otherwise H-terminated Si(110), reaction SiHCl3(g) → SiCl3* + H* (dissociative adsorption) at two top atoms that face each other across a trough (bare Si and bare Si), 1.25 nm² surface cell by r²SCAN+rVV10 => length of the new Si-Si bond in the product 2.36 Å, length of the new H-Si bond in the product 1.49 Å